Crystal	Symmetry	Case	Method	Remark	Result
SrRuFeGe2	I-4m2	neutral strontium-site vacancy, supercell of 25 atoms	DFT-r2SCAN	-	average outward breathing displacement of the defect's nearest neighbours -0.018 Å; maximum host-atom displacement 0.064 Å
AuAsTe(010) surface	Cm	8.0 Å thick film	DFT-PBEsol	-	N(E) within ~0.2 eV of E<sub>F</sub> 0.353 states/eV per atom
PtTa<sub>8</sub>	I4/mmm	-	DFT-PBEsol	-	N(E) within ~0.4 eV of E<sub>F</sub> 0.824 states/eV per atom
Ta<sub>2</sub>NbV<sub>2</sub>C<sub>5</sub>	I4/mmm	-	DFT-r2SCAN	-	a-axis lattice constant 3.095 Å; unit-cell edge length c 21.71 Å; volumetric mass density 9.852 g cm⁻³; mean distance to the closest neighbouring atom 2.097 Å; smallest interatomic separation 1.991 Å
Sc<sub>8</sub>As<sub>2</sub>SeS<sub>5</sub>	Immm	-	DFT-r2SCAN	-	volumetric mass density 4.117 g cm⁻³; mean distance to the closest neighbouring atom 2.641 Å; a-axis lattice constant 7.528 Å; unit-cell edge length b 7.534 Å; unit-cell edge length c 10.65 Å; average distance from Se to its 6 nearest neighbors 2.716 Å
Zn<sub>2</sub>CdS<sub>2</sub>Te(11-20) surface	P3m1	10.2 Å thick film	DFT-r2SCAN	-	surface formation energy 0.3 J m-2
Ni<sub>2</sub>PdFe<sub>2</sub>(100) surface	P4/mbm	10.1 Å thick film	DFT-r2SCAN	-	N(E) within ~0.2 eV of E<sub>F</sub> 0.655 states/eV per atom; spin polarization P close to the Fermi level -59.93 %; maximum spin magnetic moment on a single atom 3.207 μB
VTiO<sub>4</sub>	Pmc2<sub>1</sub>	-	DFT-r2SCAN	-	maximum spin magnetic moment on a single atom 1.025 μB
Ca3Ag3As2Sb	P-62m	-	DFT-HSE06	doubtful: it includes the strain energy of another functional's geometry	ΔH<sub>f</sub> -0.9 eV atom⁻¹
CrW<sub>2</sub>V<sub>5</sub>(100) surface	I4/mmm	8.5 Å thick film	DFT-PBEsol	-	WF 4.9 eV
Ni<sub>3</sub>Pt<sub>5</sub>Si<sub>8</sub>	Pm	Co<sub>Ni</sub> center (site 1 of 3), sublattice concentration 1/6	DFT-PBEsol	-	N(E) within ~0.4 eV of E<sub>F</sub> 0.259 states/eV per atom
CdPo(110) surface	F-43m	9.5 Å thick film	PET-MAD-S 1.6 (machine-learned potential)	-	surface formation energy 0.3 J m-2
HfTa2MoC4	C2/m	(010) surface, 4.7 Å film	HSE12+SOC	-	N(E) within ~0.2 eV of E<sub>F</sub> 0.319 states/eV per atom
orthorhombic perovskite GaYO<sub>3</sub>	-	Al<sub>Ga</sub> center, sublattice concentration 1/8	BEEF-vdW	doubtful: it includes the strain energy of another functional's geometry	substitution energy E<sub>sub</sub> -3.1 eV
PtTe<sub>2</sub>	P-3m1	-	DFT-PBEsol	-	N(E) within ~0.4 eV of E<sub>F</sub> 0.397 states/eV per atom
PbLiCsSe<sub>2</sub>(010) surface	C2/m	9.0 Å thick film	DFT-HSE06	-	computed minimum vertical band gap 2.639 eV